| Formula | Space group | System | Method | Result | expt. |
|---|---|---|---|---|---|
| In2AuSb3 | #164 | - | revPBE+D3(BJ) | density of states within about 0.2 eV of the Fermi energy 0.547 states/eV per atom | - |
| Ta2O5 | #25 | (001) in-plane biaxial strain of +1.2% | DFT (PBEsol) | harmonic mean of the directional hole effective masses 1.827 m_e; energy relative to the unstrained structure 3.983 meV/atom; average in-plane stress (σ_xx + σ_yy)/2 (tensile > 0) 4.614 GPa | - |
| Pb2MoO5 | C2/m | +1% uniaxial strain along [100] | PET-MAD-S 1.6 (machine-learned potential) | energy relative to the unstrained structure 0.281 meV/atom; uniaxial stress (tension positive) 0.513 GPa | - |
| Li6SiWSe8 | P-42m | on the lattice of Li6SiWS8 | DFT (PBE) | mean NN distance 2.392 angstrom; average distance from the Se site to its first coordination shell 2.425 angstrom | - |
| CuAlNBr | #160 | cell parameters taken from CuAlNCl | MS2 | density of states within about 0.2 eV of the Fermi energy 0.385 states/eV per atom; average v_F 3.666 10⁵ m/s | - |
| Ga4AlAs5 | I-4 | -2.4% biaxial strain in the (001) plane | r2SCAN+rVV10 | electron effective mass 0.07 m_e | - |
| Li2ThN2 | #147 | under 9 GPa | r2SCAN+rVV10 | calculated E_g 2.52 eV | - |
| HfZrO4 | #7 | - | HSE06 hybrid DFT | calculated E_g 5.72 eV | - |
| Al3AsBi2 | P3m1 | - | DFT-LDA | enthalpy of formation -0.11 eV atom⁻¹ | - |
| CuHFCl | #160 | (0001) biaxial strain, ε_∥ = +2%, ε_⊥ = 0 | PBE+D3(BJ) | energy relative to the unstrained structure 3.997 meV/atom; average in-plane stress (σ_xx + σ_yy)/2 (tensile > 0) 1.777 GPa | - |
| beta-Ge3N4 | - | - | HSE06@PBE | calculated E_g 3.30 eV | - |
| NiSi2 | Fm-3m | at 12 GPa | DFT (PBE) | length of lattice vector a 5.326 angstrom; ρ 5.049 g/cm^3; mean NN distance 2.306 angstrom; minimum distance from Ni to its nearest neighbors 2.306 angstrom; longest center-to-vertex distance in the Ni coordination polyhedron 2.306 angstrom; volumetric strain -6.690 % | NiSi2 (C1 (CaF2 type), Fm-3m) at ambient pressure: a = 5.41 Å, density = 4.84 g/cm³ |
| Cd4ZnSe5 | #119 | - | WC | calculated E_g (direct) 0.495 eV | - |
| WMoP2As2 | #8 | uniaxial [001] strain of +2%, laterally clamped | vdW-DF-cx | density of states within about 0.2 eV of the Fermi energy 0.207 states/eV per atom; energy relative to the unstrained structure 5.384 meV/atom; uniaxial stress (tension positive) 5.130 GPa | - |
| CoCuSi2 | #31 | (100) biaxial strain, ε_∥ = -2.25%, ε_⊥ = 0 | DFT (PBE) | density of states within about 0.2 eV of the Fermi energy 0.341 states/eV per atom; energy relative to the unstrained structure 14.17 meV/atom | - |
| GeC4Si3 | #156 | under 5 GPa | RPBE+D3(BJ) | calculated E_g (direct) 2.828 eV | - |
| Sn2Zn2SSe3 | #6 | under 2 GPa | rev-vdW-DF2 | ρ 5.546 g/cm^3; mean NN distance 2.468 angstrom; average distance from the Zn site to its first coordination shell 2.909 angstrom | - |
| CdZnO2 | #160 | - | PBE+D4 | lowest optical phonon frequency at Γ (imaginary shown as negative) 54.67 cm-1 | - |
| Ga3P2As | #156 | - | PBE+D3 | electron effective mass 0.11 m_e | - |
| Sc3LaB | #221 | - | DFT-LDA | V/N 21.3 Å³ per atom | - |
| Fe3CoNi8 | #47 | (001) in-plane biaxial strain of -1.2% | DFT (PBEsol) | longest center-to-vertex distance in the Co coordination polyhedron 2.468 angstrom; strain perpendicular to the (001) plane 1.376 % | - |
| BiSbSeTe2 | #11 | under uniaxial strain of +2.4% in the [100] direction | PBE+D3(BJ) | V/N 31.0 Å³ per atom | - |
| Co2Ag | P4/mmm | - | DFT (PBEsol) | net spin moment 1.22 μB/atom | - |
| In3GaSb2P2 | #35 | - | r2SCAN meta-GGA | lowest optical phonon frequency at Γ (imaginary shown as negative) 50.93 cm-1 | - |